Simulation summary

When (CH$_3$)$_3$CN overlayer on tetragonal MoSi$_2$(112) with Si termination (supercell area of 1.65 nm²) is calculated with rev-vdW-DF2 (remark: not checked against measurements), the adsorbate formation energy, averaged over all adsorbates at 0.6/nm², with respect to CH$_4$(g), NH$_3$(g) and H$_2$(g) is 1.71 eV, the adsorbate formation energy, averaged over all adsorbates at 1.2/nm², with respect to CH$_4$(g), NH$_3$(g) and H$_2$(g) is 1.72 eV, the adsorbate formation energy, averaged over all adsorbates at 1.8/nm², with respect to CH$_4$(g), NH$_3$(g) and H$_2$(g) is 1.77 eV, the adsorbate formation energy, averaged over all adsorbates at 2.4/nm², with respect to CH$_4$(g), NH$_3$(g) and H$_2$(g) is 1.79 eV, the adsorbate formation energy, averaged over all adsorbates at 3.0/nm², with respect to CH$_4$(g), NH$_3$(g) and H$_2$(g) is 2.05 eV and the adsorbate formation energy, averaged over all adsorbates at 3.6/nm², with respect to CH$_4$(g), NH$_3$(g) and H$_2$(g) is 2.28 eV. We ran optB88-vdW//rev-vdW-DF2 on C/Al$_3$Ta(110) adlayer system with atomic C on the Al termination (supercell area of 1.4 nm²) (remark: not checked against measurements) and found that its integral formation energy per adsorbate at 0.7 nm⁻², CH$_4$(g)/H$_2$(g) references is 2.51 eV. When an adlayer of atomic F on Al/Co-terminated CoAl(110) (0.91 nm² cell) is calculated with rev-vdW-DF2 (remark: not checked against measurements), the E$_f$ per adsorbate at 1.1 nm⁻² (average, referenced to F$_2$(g)) is -3.57 eV, the E$_f$ per adsorbate at 4.4 nm⁻² (average, referenced to F$_2$(g)) is -3.75 eV and the E$_f$ per adsorbate at 8.8 nm⁻² (average, referenced to F$_2$(g)) is -3.73 eV. When an adlayer of atomic I on Si-terminated NbSi2(10-12) (1.53 nm² cell) is calculated with optB88-vdW//rev-vdW-DF2 (remark: not checked against measurements; the surface itself rearranges), the E$_f$ per adsorbate at 6.5 nm⁻² (average, referenced to I2(g)) is -1.48 eV and the E$_f$ per adsorbate at 7.8 nm⁻² (average, referenced to I2(g)) is -1.26 eV. When an adlayer of atomic C on Co/Si-terminated CoSi2(110) (1.21 nm² cell) is calculated with RPBE//rev-vdW-DF2 (remark: not checked against measurements; the surface itself rearranges; may be far too high, as forms that rebuild the surface were set aside), the integral formation energy per adsorbate at 7.4 nm⁻², CH$_4$(g)/H$_2$(g) references is 2.82 eV and the integral formation energy per adsorbate at 8.2 nm⁻², CH$_4$(g)/H$_2$(g) references is 2.82 eV. We ran RPBE//rev-vdW-DF2 on ruthenium adatoms on the (0001) face of ruthenium (supercell area of 1.02 nm²) (remark: not checked against measurements) and found that its adlayer formation energy per adsorbate at 1.0/nm², with bulk Ru as the reference state is 1.24 eV and its adlayer formation energy per adsorbate at 15.7/nm², with bulk Ru as the reference state is 0.00 eV. We ran RPBE//rev-vdW-DF2 on a layer of adsorbed C5H7O2 on a Mo(110) slab (1.12 nm² cell, acac: acetylacetonate) (remark: not checked against measurements) and found that its adsorbate formation energy, averaged over all adsorbates at 0.9/nm², with respect to CH$_4$(g), H$_2$O(g) and H$_2$(g) is 4.81 eV, its adsorbate formation energy, averaged over all adsorbates at 1.8/nm², with respect to CH$_4$(g), H$_2$O(g) and H$_2$(g) is 4.77 eV, its adsorbate formation energy, averaged over all adsorbates at 2.7/nm², with respect to CH$_4$(g), H$_2$O(g) and H$_2$(g) is 5.33 eV and its adsorbate formation energy, averaged over all adsorbates at 3.6/nm², with respect to CH$_4$(g), H$_2$O(g) and H$_2$(g) is 5.89 eV. We ran r2SCAN+rVV10//rev-vdW-DF2 on the O* adlayer on NiSi(010) (Ni/Si termination, b < a < c) (supercell area of 1.16 nm²) (remark: not checked against measurements; may be too high, as it was run without spin) and found that its E$_f$ per adsorbate at 0.9 nm⁻² (average, referenced to O$_2$(g)) is -3.82 eV and its E$_f$ per adsorbate at 3.5 nm⁻² (average, referenced to O$_2$(g)) is -3.82 eV. When a layer of adsorbed C5H7O2 on an Ir(211) slab (1.82 nm² cell, acac: acetylacetonate) is calculated with optB88-vdW//rev-vdW-DF2 (remark: not checked against measurements), the adsorbate formation energy, averaged over all adsorbates at 0.5/nm², with respect to CH$_4$(g), H$_2$O(g) and H$_2$(g) is 3.07 eV, the adsorbate formation energy, averaged over all adsorbates at 1.1/nm², with respect to CH$_4$(g), H$_2$O(g) and H$_2$(g) is 3.11 eV, the adsorbate formation energy, averaged over all adsorbates at 1.6/nm², with respect to CH$_4$(g), H$_2$O(g) and H$_2$(g) is 3.22 eV, the adsorbate formation energy, averaged over all adsorbates at 2.2/nm², with respect to CH$_4$(g), H$_2$O(g) and H$_2$(g) is 3.24 eV, the adsorbate formation energy, averaged over all adsorbates at 2.7/nm², with respect to CH$_4$(g), H$_2$O(g) and H$_2$(g) is 3.55 eV and the adsorbate formation energy, averaged over all adsorbates at 4.4/nm², with respect to CH$_4$(g), H$_2$O(g) and H$_2$(g) is 4.30 eV. We ran r2SCAN+rVV10//rev-vdW-DF2 on W(110) slab with a CH adsorbate layer (supercell area of 1.14 nm²) and found that its integral formation energy per adsorbate at 14.1 nm⁻², CH$_4$(g)/H$_2$(g) references is 1.01 eV. We ran r2SCAN+rVV10//rev-vdW-DF2 on an adsorbate layer of NH$_2$ on RuAl(100) with Al termination (supercell area of 1.07 nm²) (remark: not checked against measurements; the surface itself rearranges) and found that its integral formation energy per adsorbate at 9.3 nm⁻², NH$_3$(g)/H$_2$(g) references is -0.81 eV, its integral formation energy per adsorbate at 11.2 nm⁻², NH$_3$(g)/H$_2$(g) references is -0.70 eV, its integral formation energy per adsorbate at 13.0 nm⁻², NH$_3$(g)/H$_2$(g) references is -0.42 eV and its integral formation energy per adsorbate at 14.0 nm⁻², NH$_3$(g)/H$_2$(g) references is -0.27 eV. When an adlayer of atomic O on Al-terminated Al3Ti(110) (1.4 nm² cell) is calculated with RPBE//rev-vdW-DF2 (remark: not checked against measurements; the surface itself rearranges), the E$_f$ per adsorbate at 19.3 nm⁻² (average, referenced to O$_2$(g)) is -3.86 eV. We ran r2SCAN+rVV10//rev-vdW-DF2 on an adlayer of atomic Si on Si-terminated tetragonal WSi2(112) (1.24 nm² cell) (remark: not checked against measurements; the surface itself rearranges) and found that its integral formation energy per adsorbate at 7.2 nm⁻², SiH$_4$(g)/H$_2$(g) references is -0.04 eV, its integral formation energy per adsorbate at 14.5 nm⁻², SiH$_4$(g)/H$_2$(g) references is 0.04 eV and its integral formation energy per adsorbate at 16.9 nm⁻², SiH$_4$(g)/H$_2$(g) references is 0.08 eV. When an N,N'-dimethylacetamidinate (Me-amd) adlayer on Al/Ni-terminated NiAl(110) (0.94 nm² cell, Me-amd: N,N'-dimethylacetamidinate) is calculated with optB88-vdW//rev-vdW-DF2 (remark: not checked against measurements; the surface itself rearranges; a forced packing, past saturation), the adsorbate formation energy, averaged over all adsorbates at 5.3/nm², with respect to CH$_4$(g), NH$_3$(g) and H$_2$(g) is 4.79 eV. We ran RPBE//rev-vdW-DF2 on the Si-terminated RhSi(011) surface (MnP type, axes b < a < c) with adsorbed C atoms (supercell area of 1.58 nm²) (remark: not checked against measurements) and found that its integral formation energy per adsorbate at 0.6 nm⁻², CH$_4$(g)/H$_2$(g) references is 3.13 eV and its integral formation energy per adsorbate at 2.5 nm⁻², CH$_4$(g)/H$_2$(g) references is 3.07 eV. When OH-covered Hf/N-terminated HfN(100) (supercell area of 1.03 nm²) is calculated with rev-vdW-DF2 (remark: not checked against measurements; the surface itself rearranges; lies above a mixture of thinner and denser layers in rev-vdW-DF2; the program warned about an electronic state), the integral formation energy per adsorbate at 10.7 nm⁻², H$_2$O(g)/H$_2$(g) references is -1.73 eV. We ran r2SCAN+rVV10//rev-vdW-DF2 on the CH$_3$O adlayer on the Si-terminated ZrSi$_2$(021) surface (c < a < b) (supercell area of 0.92 nm²) (remark: not checked against measurements; the surface itself rearranges) and found that its adsorbate formation energy, averaged over all adsorbates at 6.6/nm², with respect to CH$_4$(g), H$_2$O(g) and H$_2$(g) is -0.12 eV, its adsorbate formation energy, averaged over all adsorbates at 7.6/nm², with respect to CH$_4$(g), H$_2$O(g) and H$_2$(g) is -0.05 eV, its adsorbate formation energy, averaged over all adsorbates at 8.7/nm², with respect to CH$_4$(g), H$_2$O(g) and H$_2$(g) is 0.01 eV, its adsorbate formation energy, averaged over all adsorbates at 9.8/nm², with respect to CH$_4$(g), H$_2$O(g) and H$_2$(g) is 0.10 eV and its adsorbate formation energy, averaged over all adsorbates at 10.9/nm², with respect to CH$_4$(g), H$_2$O(g) and H$_2$(g) is 0.25 eV. We ran RPBE//rev-vdW-DF2 on an OH overlayer on the Al-terminated (110) face of γ-TiAl (supercell area of 1.37 nm²) (remark: not checked against measurements) and found that its integral formation energy per adsorbate at 0.7 nm⁻², H$_2$O(g)/H$_2$(g) references is -0.87 eV, its integral formation energy per adsorbate at 2.2 nm⁻², H$_2$O(g)/H$_2$(g) references is -0.98 eV, its integral formation energy per adsorbate at 8.8 nm⁻², H$_2$O(g)/H$_2$(g) references is -1.02 eV, its integral formation energy per adsorbate at 11.0 nm⁻², H$_2$O(g)/H$_2$(g) references is -1.02 eV and its integral formation energy per adsorbate at 13.1 nm⁻², H$_2$O(g)/H$_2$(g) references is -0.98 eV. We ran r2SCAN+rVV10//rev-vdW-DF2 on an overlayer of CH$_3$C on Si-terminated C54-phase TiSi$_2$(111) (supercell area of 1.36 nm²) (remark: not checked against measurements) and found that its integral formation energy per adsorbate at 0.7 nm⁻², CH$_4$(g)/H$_2$(g) references is 2.11 eV, its integral formation energy per adsorbate at 2.9 nm⁻², CH$_4$(g)/H$_2$(g) references is 2.06 eV, its integral formation energy per adsorbate at 4.4 nm⁻², CH$_4$(g)/H$_2$(g) references is 2.03 eV and its integral formation energy per adsorbate at 8.8 nm⁻², CH$_4$(g)/H$_2$(g) references is 2.27 eV. When an adlayer of Cp on N-terminated ε-TaN(10-11) (supercell area of 1.96 nm²) is calculated with optB88-vdW//rev-vdW-DF2 (remark: not checked against measurements), the integral formation energy per adsorbate at 3.6 nm⁻², CH$_4$(g)/H$_2$(g) references is 3.96 eV. We ran rev-vdW-DF2 on an adlayer of BH on Rh(211) (1.07 nm² cell) and found that its integral formation energy per adsorbate at 20.6 nm⁻², BH$_3$(g)/H$_2$(g) references is -1.69 eV and its integral formation energy per adsorbate at 22.5 nm⁻², BH$_3$(g)/H$_2$(g) references is -1.61 eV. We ran RPBE//rev-vdW-DF2 on an adlayer of CoCp on Co/Si-terminated CoSi(100) (1.56 nm² cell) (remark: not checked against measurements; a forced packing, past saturation) and found that its E$_f$ per adsorbate at 5.1 nm⁻² (average, referenced to Co(s), CH$_4$(g) and H$_2$(g)) is 7.73 eV. We ran RPBE//rev-vdW-DF2 on Ni/NiSi$_2$(111) adlayer system with atomic Ni on the Si termination (supercell area of 1.15 nm²) (remark: not checked against measurements; lies above a mixture of thinner and denser layers in rev-vdW-DF2) and found that its adlayer formation energy per adsorbate at 5.2/nm², with bulk Ni as the reference state is -0.28 eV. We ran r2SCAN+rVV10//rev-vdW-DF2 on layer of Cl adatoms on the (111) surface of Pt (supercell area of 1.29 nm²) (remark: the surface itself rearranges; lies above a mixture of thinner and denser layers in rev-vdW-DF2) and found that its E$_f$ per adsorbate at 12.4 nm⁻² (average, referenced to Cl$_2$(g)) is -0.87 eV. When Co(0001) slab with a BH adsorbate layer (supercell area of 0.85 nm²) is calculated with RPBE//rev-vdW-DF2 (remark: not checked against measurements; lies above a mixture of thinner and denser layers in rev-vdW-DF2), the integral formation energy per adsorbate at 9.4 nm⁻², BH$_3$(g)/H$_2$(g) references is -1.07 eV and the integral formation energy per adsorbate at 16.5 nm⁻², BH$_3$(g)/H$_2$(g) references is -0.98 eV. When an adlayer of acac on Ru/Si-terminated CsCl-type RuSi(110) (1.7 nm² cell, acac: acetylacetonate) is calculated with r2SCAN+rVV10//rev-vdW-DF2 (remark: not checked against measurements), the adsorbate formation energy, averaged over all adsorbates at 0.6/nm², with respect to CH$_4$(g), H$_2$O(g) and H$_2$(g) is 5.15 eV, the adsorbate formation energy, averaged over all adsorbates at 1.2/nm², with respect to CH$_4$(g), H$_2$O(g) and H$_2$(g) is 5.10 eV, the adsorbate formation energy, averaged over all adsorbates at 1.8/nm², with respect to CH$_4$(g), H$_2$O(g) and H$_2$(g) is 5.17 eV, the adsorbate formation energy, averaged over all adsorbates at 2.4/nm², with respect to CH$_4$(g), H$_2$O(g) and H$_2$(g) is 5.17 eV, the adsorbate formation energy, averaged over all adsorbates at 2.9/nm², with respect to CH$_4$(g), H$_2$O(g) and H$_2$(g) is 5.24 eV and the adsorbate formation energy, averaged over all adsorbates at 3.5/nm², with respect to CH$_4$(g), H$_2$O(g) and H$_2$(g) is 5.48 eV. We ran optB88-vdW//rev-vdW-DF2 on C/Mo$_3$Si(110) adlayer system with atomic C on the Si termination (supercell area of 1.35 nm²) (remark: not checked against measurements) and found that its integral formation energy per adsorbate at 0.7 nm⁻², CH$_4$(g)/H$_2$(g) references is 2.44 eV. When an adlayer of acac on Sc/Si-terminated ScSi(010) (axes c < a < b) (1.6 nm² cell, acac: acetylacetonate) is calculated with RPBE//rev-vdW-DF2 (remark: not checked against measurements; lies above a mixture of thinner and denser layers in rev-vdW-DF2), the adsorbate formation energy, averaged over all adsorbates at 1.3/nm², with respect to CH$_4$(g), H$_2$O(g) and H$_2$(g) is 3.94 eV and the adsorbate formation energy, averaged over all adsorbates at 1.9/nm², with respect to CH$_4$(g), H$_2$O(g) and H$_2$(g) is 3.98 eV. When Ni(111) slab with a NH$_2$ adsorbate layer (supercell area of 0.85 nm²) is calculated with r2SCAN+rVV10//rev-vdW-DF2 (remark: not checked against measurements; lies above a mixture of thinner and denser layers in rev-vdW-DF2), the integral formation energy per adsorbate at 10.6 nm⁻², NH$_3$(g)/H$_2$(g) references is -0.24 eV. We ran RPBE//rev-vdW-DF2 on NH$_2$* on Si-terminated PtSi(011) (axis setting b < a < c) (supercell area of 1.58 nm²) (remark: not checked against measurements; the surface itself rearranges; at best metastable in rev-vdW-DF2; may be far too high, as forms that rebuild the surface were set aside) and found that its integral formation energy per adsorbate at 12.7 nm⁻², NH$_3$(g)/H$_2$(g) references is 0.36 eV and its integral formation energy per adsorbate at 13.3 nm⁻², NH$_3$(g)/H$_2$(g) references is 0.61 eV. We ran r2SCAN+rVV10//rev-vdW-DF2 on layer of Ti adatoms on the (100) surface of TiN with mixed N-Ti termination (supercell area of 1.07 nm²) (remark: not checked against measurements; lies above a mixture of thinner and denser layers in rev-vdW-DF2; may include the slab's own magnetism; the program warned about an electronic state) and found that its adlayer formation energy per adsorbate at 7.5/nm², with bulk Ti as the reference state is 0.45 eV and its adlayer formation energy per adsorbate at 13.0/nm², with bulk Ti as the reference state is 0.14 eV. When an adlayer of MeCp on Al/Sc-terminated Al3Sc(111) (2.03 nm² cell) is calculated with RPBE//rev-vdW-DF2 (remark: not checked against measurements), the integral formation energy per adsorbate at 0.5 nm⁻², CH$_4$(g)/H$_2$(g) references is 6.65 eV, the integral formation energy per adsorbate at 1.0 nm⁻², CH$_4$(g)/H$_2$(g) references is 6.72 eV, the integral formation energy per adsorbate at 1.5 nm⁻², CH$_4$(g)/H$_2$(g) references is 6.78 eV and the integral formation energy per adsorbate at 2.0 nm⁻², CH$_4$(g)/H$_2$(g) references is 6.88 eV.